{"compound": "HfPtPdCu", "space_group": "I-4m2", "system": "(100) face, 7.9 Å film", "method": "r2SCAN", "specific surface energy [J/m^2]": 2.23}